DFT results

MoSSe/MoSSe bilayer whose lower layer has its S side up and upper layer its S side down (Se-Mo-S then S-Mo-Se from the bottom), sliding from AbA BcB to AbA CaC, out-of-plane pressure of 8 GPa, stacking labeled bottom to top, anions in uppercase / r²SCAN+rVV10 (remark: not checked against measurements) / energy of a shear domain wall (Frenkel-Kontorova model): 1.742 eV/nm / energy of a tensile domain wall (Frenkel-Kontorova model): 2.822 eV/nm / width of a tensile domain wall (Frenkel-Kontorova model): 3.37 nm